Computed values

r2SCAN+rVV10 with HSE06 band edges + a hydrogenic model with r2SCAN's band mass gives an interstitial potassium atom (K$_\text{i}$) in zinc-blende InP in F-43m (in the growth that favours it most, with chemical potentials relative to the elements of -0.86 eV for K) (remark: a lower state may be missing; not checked against measurements) a formation energy with Fermi level at valence band top (charge 0) of 2.93 eV. r2SCAN with HSE06 band edges + a polaron self-interaction correction predicts that a substitutional aluminum impurity at the silicon site (AlSi) in Si$_{2}$CN$_{4}$ in Aea2 (with chemical potentials relative to the elements of -3.26 eV for Al and -2.98 eV for Si) (remark: the host itself is unstable; the chemical potentials are unsure; not checked against measurements) has a formation energy with Fermi level at valence band top (charge 0) of 1.46 eV. r2SCAN with HSE06 band edges + a polaron self-interaction correction gives a substitutional molybdenum impurity at the titanium site (MoTi) in tetragonal perovskite BaTiO$_{3}$ (in the growth that favours it most, with chemical potentials relative to the elements of 0 eV for Mo and -3.85 eV for Ti) (remark: the perfect host is probably unstable at 0 K; not checked against measurements) a formation energy with Fermi level at valence band top (charge +1) of -2.69 eV. r2SCAN+rVV10 with HSE06 band edges predicts that a substitutional bromine impurity at the nitrogen site (BrN) in h-BN in P6$_{3}$/mmc (in the growth that favours it most, with chemical potentials relative to the elements of -1.08 eV for Br and -2.81 eV for N) (remark: not converged with the cell's size; not checked against measurements) has a formation energy with Fermi level at valence band top (charge +1) of 4.76 eV, a formation energy with Fermi level at valence band top (charge 0) of 6.92 eV, a formation energy with Fermi level at valence band top (charge -1) of 11.92 eV, a formation energy with Fermi level at valence band top (charge -2) of 16.57 eV and a formation energy with Fermi level in mid gap of 6.92 eV. r2SCAN with HSE06 band edges gives Sb on Si's site in β-MoSi2 in P6222 (in the growth that favours it most, with chemical potentials relative to the elements of 0 eV for Sb and -0.49 eV for Si) (remark: an unsure finite-size correction; not checked against measurements) a formation energy with Fermi level at valence band top (charge +1) of 2.22 eV and a formation energy with Fermi level in mid gap of 2.49 eV. r2SCAN with HSE06 band edges gives a substitutional silver impurity at the indium site (AgIn) in ordered In$_{0.125}$Al$_{0.875}$N in Cm (an ordered alloy, with chemical potentials relative to the elements of -0.19 eV for Ag and 0 eV for In) (remark: not checked against measurements) a formation energy with Fermi level at valence band top (charge +2) of 3.83 eV, a formation energy with Fermi level at valence band top (charge +1) of 3.52 eV, a formation energy with Fermi level at valence band top (charge 0) of 4.83 eV and a formation energy with Fermi level at valence band top (charge -2) of 9.49 eV. r2SCAN+rVV10 with HSE06 band edges predicts that a substitutional antimony impurity at the sulfur site (SbS) in greenockite (CdS) (in the growth that favours it most, with chemical potentials relative to the elements of -0.16 eV for Sb and -1.57 eV for S) (remark: an unsure finite-size correction; not checked against measurements) has a formation energy with Fermi level at valence band top (charge +3) of 0.07 eV. r2SCAN with HSE06 band edges + a hydrogenic model with r2SCAN's band mass predicts that a substitutional scandium impurity at the zinc site (ScZn) in ZnInGaO$_{4}$ in R3m (in the growth that favours it most, with chemical potentials relative to the elements of -5.05 eV for Sc and -0.21 eV for Zn) (remark: not checked against measurements) has a formation energy with Fermi level at valence band top (charge 0) of 0.35 eV. r2SCAN with HSE06 band edges predicts that interstitial Ar in ZrSiO4 in I41/amd (in the growth that favours it most, with chemical potentials relative to the elements of 0 eV for Ar) (remark: a lower state may be missing; the guest may have taken a host atom's site; not checked against measurements) has a formation energy with Fermi level at valence band top (charge +2) of 4.27 eV. r2SCAN with HSE06 band edges predicts that B on O's site in cubic Y2O3 in Ia-3 (in the growth that favours it most, with chemical potentials relative to the elements of -0.95 eV for B and -6.46 eV for O) (remark: an unsure finite-size correction; not checked against measurements) has a formation energy with Fermi level at valence band top (charge +5) of -13.09 eV and a formation energy with Fermi level at valence band top (charge +4) of -10.63 eV. r2SCAN+rVV10 with HSE06 band edges predicts that a substitutional phosphorus impurity at the selenium site (PSe) in 3R-InSe (on the 3a site with 3 In neighbours at a mean 2.65 Å, in the growth that favours it most, with chemical potentials relative to the elements of -0.13 eV for P and -0.73 eV for Se) (remark: not checked against measurements) has a formation energy with Fermi level at valence band top (charge 0) of 1.47 eV, a formation energy with Fermi level at valence band top (charge -1) of 1.52 eV and a formation energy with Fermi level in mid gap of 0.95 eV. r2SCAN+rVV10 with HSE06 band edges predicts that a substitutional phosphorus impurity at the molybdenum site (PMo) in 2H-MoSe$_{2}$ (in the growth that favours it most, with chemical potentials relative to the elements of -0.17 eV for P and -2.26 eV for Mo) (remark: the defect may not keep this charge in a larger cell; not checked against measurements) has a formation energy with Fermi level at valence band top (charge +1) of 2.65 eV. r2SCAN with HSE06 band edges gives a substitutional antimony impurity at the zinc site (SbZn) in cubic ZnSe (in the growth that favours it most, with chemical potentials relative to the elements of 0 eV for Sb and -1.23 eV for Zn) (remark: the defect may not keep this charge in a larger cell; not checked against measurements) a formation energy with Fermi level at valence band top (charge -2) of 7.36 eV. r2SCAN with HSE06 band edges + a polaron self-interaction correction predicts that an interstitial fluorine atom (F$_\text{i}$) in HfSiO$_{4}$ in I4$_{1}$/amd (in the growth that favours it most, with chemical potentials relative to the elements of -2.73 eV for F) (remark: a lower state may be missing; not checked against measurements) has a formation energy with Fermi level at valence band top (charge 0) of 3.75 eV. r2SCAN with HSE06 band edges predicts that As on Al's site in MgAl2O4 spinel in Fd-3m (in the growth that favours it most, with chemical potentials relative to the elements of 0 eV for As and -5 eV for Al) (remark: not checked against measurements) has a formation energy with Fermi level at valence band top (charge +2) of -4.66 eV, a formation energy with Fermi level at valence band top (charge +1) of -0.85 eV, a formation energy with Fermi level at valence band top (charge 0) of 2.51 eV, a formation energy with Fermi level at valence band top (charge -1) of 8.75 eV, a formation energy with Fermi level at valence band top (charge -2) of 14.75 eV and a formation energy with Fermi level in mid gap of 2.51 eV. r2SCAN with HSE06 band edges gives vanadium (V, which isn't a vacancy) on C's site in C in Fd-3m (in the growth that favours it most, with chemical potentials relative to the elements of -1.31 eV for V and 0.12 eV for C) (remark: not converged with the cell's size; not checked against measurements) a formation energy with Fermi level at valence band top (charge +1) of 8.43 eV, a formation energy with Fermi level at valence band top (charge 0) of 9.99 eV, a formation energy with Fermi level at valence band top (charge -1) of 13.08 eV and a formation energy with Fermi level in mid gap of 9.99 eV.